1. Sr2InReO6 in P2_1/c: DFT-r2SCAN mean Sr Bader volume 16.0 Å^3, mean In Bader volume 11.1 Å^3, mean Re Bader volume 10.2 Å^3, mean O Bader volume 13.1 Å^3